Calculated properties

crystal & symmetry & system & theory & remark & result \\
\hline
Al$_3$Sc & Pm-3m, no. 221 & palladium atoms randomly occupying aluminum lattice sites, 2.9 per 100 lattice sites, or 4% of the Al sites & r2SCAN on PBEsol geometries & - & rough share of the projected density of states at the Fermi level (on Sc) 68 %; rough share of the projected density of states at the Fermi level (on Al) 26 %; rough share of the projected density of states at the Fermi level (on Pd) 6 % \\
Cu & Fm-3m & randomly placed F atoms on Cu sites, 12.0 per 100 lattice sites & r2SCAN on PBEsol geometries & the lattice partly rebuilt itself on relaxing & rough share of the projected density of states at the Fermi level (on Cu) 96 %; rough share of the projected density of states at the Fermi level (on F) 4 % \\